Si(110), with one H on each top Si atom versus amorphous SiO2 with 4.1 OH per nm², initial uptake of (tert-butyl)phosphine with no inhibitor, precursor pressure of 10 Pa / transition-state theory on rev-vdW-DF2//r2SCAN+rVV10 (no better than guessing on published processes) (remark: this method missed its lab check on sticking probabilities; first steps on ideal surfaces, not a film's selectivity; one patch of a glass that a learned potential made; the limits are for a further step that takes 1 s or no time; the slab has a lower form; this approach missed its lab check on selectivity; uptake on SiO2 may be too low) / lower limit of log10 of the uptake rate on H-terminated Si(110) over that on SiO2 (400 °C) 2.3 / lower limit of log10 of the uptake rate on H-terminated Si(110) over that on SiO2 (500 °C) 2.2 / lower limit of log10 of the uptake rate on H-terminated Si(110) over that on SiO2 (600 °C) 2.1 / upper limit of log10 of the uptake rate on H-terminated Si(110) over that on SiO2 (400 °C) 5.9 / upper limit of log10 of the uptake rate on H-terminated Si(110) over that on SiO2 (500 °C) 5.3 / upper limit of log10 of the uptake rate on H-terminated Si(110) over that on SiO2 (600 °C) 4.8